Simulation summary

[transition-state theory on rev-vdW-DF2//r2SCAN+rVV10] amorphous Al2O3 with 7.2 OH per 100 Å² of surface, MoO2Cl2 adsorbed on a full inhibitor layer of hexamethyldisilazane (bound by SiMe3(NHSiMe3) + H* → SiC3H9* + SiC3H11N; 2.7 per nm²), 1.11 nm² cell, gas at 10 Pa (remark: not checked against measurements; one patch of a glass that a learned potential made; the slab has a lower form; with estimated vibrations): log10 of the equilibrium fractional coverage by the intact molecule, ignoring reactions (400 °C) = -11.4
[transition-state theory on ωB97M-V//r2SCAN+rVV10] amorphous SiO2 with 4.1 OH per 100 Å² of surface, isopropoxodimethylaluminium adsorbed on a full inhibitor layer of (dimethylamino)trimethylsilane (bound by SiMe3(NMe2) + H* → SiC3H9* + C2H7N; 2.8 per nm²), 1.45 nm² cell, gas at 10 Pa (remark: not checked against measurements; one patch of a glass that a learned potential made; the slab has a lower form; with estimated vibrations): log10 of the equilibrium fractional coverage by the intact molecule, ignoring reactions (250 °C) = -7.1
[transition-state theory on r2SCAN+rVV10] Ru(0001)-(2×2)-O (0.25 ML, hcp sites), RuO4 adsorbed, 1.01 nm² cell, gas at 10 Pa (remark: not checked against measurements; a lower, reacted state exists): log10 of the equilibrium fractional coverage by the intact molecule, ignoring reactions (250 °C) = 0.0
[transition-state theory on rev-vdW-DF2//r2SCAN+rVV10] (0001) surface of β-Si3N4 with 6.0 OH and 6.0 NH groups per square nanometre, acetylacetone (enol) adsorbed, 1.50 nm² cell, gas at 10 Pa (remark: not checked against measurements; the slab has a lower form): log10 of the equilibrium fractional coverage by the intact molecule, ignoring reactions (250 °C) = -7.2